Task: estimate the HSE03 result for W substituting for Nb in Nb3Rh (space group Pm-3n) (1 in 24).
Answer: density of states within about 0.4 eV of the Fermi energy 0.673 states/eV per atom

Q: What does r²SCAN give for a Pb dopant on a Mg site (Pb(Mg)) (12-fold site) in magnesium silicide (Mg2Si) (space group Pnma, orthorhombic) (on 1 of 16 sublattice sites)?
A: The density of states within about 0.4 eV of the Fermi energy is 0.197 states/eV per atom.

Q: What does r²SCAN give for the neutral O self-interstitial (O(i)) in RbCoO6I (space group P312, trigonal) (27-atom supercell)?
A: The density of states within about 0.4 eV of the Fermi energy is 0.096 states/eV per atom, the spin polarisation of the electronic states near the Fermi level is -75.32 %, the net magnetic moment of the simulation cell (spin only) is 3 μB and the highest spin moment of any atom is 0.761 μB.

Q: What does r²SCAN give for a neutral Pt-on-Sc antisite (Pt(Sc)) (14-fold site) in Sc4Pt2PdAg (space group R-3m, rhombohedral) (32-atom supercell)?
A: The density of states within about 0.4 eV of the Fermi energy is 0.606 states/eV per atom.

Q: What does HSE06 give for NbB3 (space group C2/c, monoclinic)?
A: The density of states within about 0.4 eV of the Fermi energy is 0.192 states/eV per atom.

Q: What does vdW-DF-C09 give for palladium silicide (Pd2Si) (space group P31m, trigonal)?
A: The density of states within about 0.4 eV of the Fermi energy is 0.225 states/eV per atom.

Task: estimate the HSE03 result for an Ag dopant on a Mn site (Ag(Mn)) in full-Heusler MnCo2Sn (doped with 25% silver).
Answer: density of states within about 0.4 eV of the Fermi energy 0.437 states/eV per atom, spin polarisation of the electronic states near the Fermi level -51.11 %, net magnetic moment of the simulation cell (spin only) 26.44 μB and highest spin moment of any atom 4.120 μB

Q: What does HSE06 give for a neutral Zr-on-Ti antisite (Zr(Ti)) (next to 8 Si, 2 Ti and 2 Zr) in ZrTi3V2Si6 (space group Pm, monoclinic) (24-atom supercell)?
A: The density of states within about 0.4 eV of the Fermi energy is 0.462 states/eV per atom.